When Zr₃NbTi₂Ge₄ (#38) ((100) biaxial strain, ε = -0.8%) is calculated with DFT (PBEsol), the average volume per atom is 17.3 A^3/atom.
We ran r2SCAN meta-GGA on W₃VMn₈ (#156) ((0001) biaxial strain, ε = +2.4%) and found that its average volume per atom is 12.3 A^3/atom.
We ran HSE06 hybrid DFT on hexagonal Laves phase Mn₂Co₃Ge and found that its average volume per atom is 13.4 A^3/atom.
We ran GFN1-xTB (tight binding) on Pb₅HgSe₆ (#12) ((001) biaxial strain, ε = +0.75%) and found that its average volume per atom is 25.6 A^3/atom.
We ran r2SCAN meta-GGA on La₄RhLi₂In (#166) and found that its average volume per atom is 27.5 A^3/atom.
When Ga₅In₃N₇As (#156) is calculated with r2SCAN+rVV10, the average volume per atom is 14.1 A^3/atom.
When W₂RuCo₅ (#38) (uniaxial [010] strain of -3%) is calculated with DFT-LDA, the average volume per atom is 11.3 A^3/atom.
When CSe₂ (carbon diselenide) (#62) is calculated with DFT-LDA, the average volume per atom is 25.5 A^3/atom.